Computed values

| formula | symmetry | system | method | remark | result |
|---|---|---|---|---|---|
| SiHF* dissociation to SiF* + H* at the (211) surface of rhodium | - | - | harmonic transition-state theory on RPBE//rev-vdW-DF2 | - | log10 of the forward rate constant in s⁻¹ (200 °C) 10.8; log10 of the forward rate constant in s⁻¹ (300 °C) 11.2; log10 of the forward rate constant in s⁻¹ (400 °C) 11.4; log10 of the backward rate constant in s⁻¹ (300 °C, per site at unit coverages) 0.3 |
| W | Im-3m | Ru on W's site at the 1/2⟨111⟩ edge dislocation, Burgers vector 1/2⟨111⟩, line along ⟨112⟩, glide plane (110), one defect per 7.7 Å of line | DFT (PBEsol) | - | distance from Ru to its nearest atom (in the bulk) 2.74 Å; Löwdin charge of Ru (in the bulk) 0.19 e |
| H-terminated Si(111) (one H per surface Si) after addition of 1.7 HCl per nm² | - | recoil ejection of SiH2 from the surface, one run with SiH2 recoiling as a unit at an initial 6.658 eV along the outward normal, bound to the surface by 2 Si–Si bonds, its Si starting 0.93 Å below the uppermost atom, 1.15 nm² supercell at 0 K | r2SCAN molecular dynamics | - | magnetic moment within the SiH2's atomic spheres (at 8.31 fs) 0.00 μB; magnetic moment within the SiH2's atomic spheres (at 17.41 fs) 0.00 μB; magnetic moment within the SiH2's atomic spheres (at 27.21 fs) 0.00 μB; magnetic moment within the SiH2's atomic spheres (at 41.74 fs) 0.00 μB; magnetic moment within the SiH2's atomic spheres (at 64.78 fs) 0.00 μB |
| gaseous NiCp(allyl) | - | - | PBE0-D3(BJ) | - | shortest Ni-C distance (centre to ligand) 1.918 Å; longest Ni-C distance (centre to ligand) 2.161 Å; intrinsic atomic orbital charge on the central Ni 0.88 e; Bader charge on the central Ni 0.58 e |
| ZB gallium arsenide | - | Ti_Ga, net magnetization 0 μB (q = +1), 1 μB (q = 0) | DD-r2SCAN | such barriers missed their lab check, and real ones can be far lower | classical capture barrier from the configuration-coordinate curves (electron capture at charge +1) 1.54 eV; Marcus capture barrier (electron capture at charge +1) 1.38 eV; classical capture barrier from the configuration-coordinate curves (hole capture at charge 0) 0.19 eV; Marcus capture barrier (hole capture at charge 0) 0.18 eV |
| YNiGe3 | Cmmm, No. 65 | r²SCAN geometry, a < c < b setting | DFT (r2SCAN) | - | product ρλ of resistivity and mean free path (constant mean free path, along a) 15.4 ×10⁻¹⁶ Ω m²; product ρλ of resistivity and mean free path (constant mean free path, along b) 55.7 ×10⁻¹⁶ Ω m²; product ρλ of resistivity and mean free path (constant mean free path, along c) 17.1 ×10⁻¹⁶ Ω m²; product ρλ of resistivity and mean free path (constant mean free path, from the conductivity's mean over directions) 21.2 ×10⁻¹⁶ Ω m² |
| free-standing monolayer WSe2 (2H) under 2% biaxial tension | - | - | r2SCAN+rVV10 + SOC | - | calculated band gap 1.17 eV |
| bare Mo(110) | - | reaction Mo(CO)6 → Mo(CO)5* + CO* at a full inhibitor layer of 1-hexyne (bound by BuCCH → C6H9* + ½ H2; 5.9 per nm²), 1.54 nm² cell, gas at 10 Pa | transition-state theory on optB88-vdW//r2SCAN+rVV10 | not checked against measurements; from a constrained structure, not a true saddle; with estimated vibrations | Arrhenius activation energy of the reaction from the adsorbed state (250 °C) 5.47 eV; log10 of the rate constant of the reaction from the adsorbed state in s⁻¹ (250 °C) -43.7; log10 of the reaction probability per collision (250 °C) -56.9 |